Computed values

- wurtzite GaN with Y on 16.7% of the cation sites, (0001) film at +2% biaxial strain, one quasi-random Ga40Y8N48 cell: HSE06 on r2SCAN+rVV10 geometries (remark: this method missed its lab check) calculated band gap (counting any defect levels) 2.86 eV
- barium-doped Hf₀.₅Zr₀.₅O₂ in the polar Pca2_1 phase, Ba on 6.25% of cation sites with compensating V_O on 3.12% of O sites, zero external stress, single Hf₁₅Zr₁₅Ba₂O₆₂ SQS cell, lowest-lying free (unconstrained) switching path found, 32-f.u. cell: HSE06 on r2SCAN+rVV10 geometries calculated band gap (at the transition state) 5.46 eV
- polar orthorhombic (Pca2_1) Hf₀.₅Zr₀.₅O₂, La on 12.5% of cation sites, Ti on 6.25% of cation sites, compensating O vacancies on 3.12% of O sites, 0 GPa, Hf₁₃Zr₁₃La₄Ti₂O₆₂ quasirandom supercell, single configuration: HSE06 on r2SCAN+rVV10 geometries (remark: not checked against measurements) calculated band gap (counting any defect levels) 4.42 eV
- polar orthorhombic (Pca21) Hf0.5Zr0.5O2 with Be on 3.12% of the cation sites and compensating vacancies on 1.56% of the O sites, (111) film at -2% biaxial strain, one quasi-random Zr16Hf15BeO63 cell: LDA (remark: not checked against measurements) calculated band gap (counting any defect levels) 3.85 eV
- GaN, layered hexagonal, buckling suppressed by constraint, Sc dopant on 33.3% of cation sites, on a wurtzite-phase (0001) template at +2% epitaxial strain, single quasirandom Ga₃₂Sc₁₆N₄₈ supercell: HSE06 on r2SCAN+rVV10 geometries (remark: this method missed its lab check) calculated band gap (counting any defect levels) 3.04 eV
- Al₀.₇₅Sc₀.₂₅N, layered hexagonal, buckling suppressed by constraint, La dopant on 2.08% of cation sites, 0 GPa, Al₃₅Sc₁₂LaN₄₈ quasirandom supercell, single configuration: LDA (remark: the same calculation in HSE06 missed its lab check) calculated band gap (counting any defect levels) 1.69 eV
- zinc-blende-type GaN alloyed with Zn and Ti at cation fractions of 25% and 25%, respectively, 0 GPa, Ga₂₄Zn₁₂Ti₁₂N₄₈ quasirandom supercell, single configuration: HSE06 on r2SCAN+rVV10 geometries (remark: this method missed its lab check) calculated band gap (counting any defect levels) 2.14 eV
- few-layer MoSe₂ (N = 5, stacking order AbA BcB AbA BcB AbA), stacking written from the bottom layer up, anion sites capitalized: optB86b-vdW (remark: not checked against measurements) calculated band gap 0.94 eV
- wurtzite GaN co-doped with Sr (4.17% of cation sites) and Si (4.17% of cation sites), 0 GPa, Ga₄₄Sr₂Si₂N₄₈ quasirandom supercell, single configuration: HSE06 (remark: this method missed its lab check) calculated band gap (counting any defect levels) 2.93 eV
- tetragonal KNbO₃ with a 180° domain wall parallel to (100), -2% epitaxial strain, polar axis along the film normal: r2SCAN+rVV10 (remark: not checked against measurements) calculated band gap (of a single domain, on the supercell's k-mesh) 2.14 eV, calculated band gap (with the walls, on the supercell's k-mesh) 2.13 eV, ΔE_v (relative to single domain) 0.00 eV, CBM shift with respect to the single domain -0.01 eV
- AlN, layered hexagonal, buckling suppressed by constraint, La dopant on 8.33% of cation sites, on a wurtzite-phase (0001) template at 0% epitaxial strain, single quasirandom Al₄₄La₄N₄₈ supercell: r²SCAN (remark: the same calculation in HSE06 missed its lab check) calculated band gap (counting any defect levels) 3.09 eV
- tetragonal (P42/nmc) Hf0.5Zr0.5O2 with S on 6.25% of the anion sites, stress-free, one quasi-random Hf16Zr16O60S4 cell: HSE06 (remark: not checked against measurements; the tetragonal cell is distorted, and is tetragonal only on average) calculated band gap (counting any defect levels) 3.60 eV
- tetragonal P42/nmc HfO₂ with Al substituting 12.5% of the cation sites and charge-compensating vacancies on 3.12% of the O sites, Hf₂₈Al₄O₆₂ SQS supercell, one configuration, matched to the polar phase's (001) plane at 0% biaxial strain, own lowest-energy orientation: HSE06 on r2SCAN+rVV10 geometries (remark: not checked against measurements; the tetragonal cell is distorted, and is tetragonal only on average) calculated band gap (counting any defect levels) 5.91 eV
- monoclinic (P21/c) ZrO2 with Sr on 9.38% of the cation sites and compensating vacancies on 4.69% of the O sites, stress-free, one quasi-random Zr29Sr3O61 cell: PBEsol (remark: not checked against measurements) calculated band gap (counting any defect levels) 3.56 eV
- polar orthorhombic HfO₂ containing Zr on 75% of the cation sites in a planar arrangement, adjacent cation planes normal to the a axis being filled in turn, polarization flipped uniformly in a stress-free Zr₂₄Hf₈O₆₄ cell, Pbcm route with oxygen moving to the other side of the cation planes: HSE06 on r2SCAN+rVV10 geometries calculated band gap (at the transition state) 5.57 eV
- yttrium-doped HfO₂ in the polar Pca2_1 phase, Y on 6.25% of cation sites with compensating V_O on 1.56% of O sites, (001) film, -3% epitaxial strain, one Hf₃₀Y₂O₆₃ SQS supercell: HSE06 on r2SCAN+rVV10 geometries (remark: not checked against measurements) calculated band gap (counting any defect levels) 4.89 eV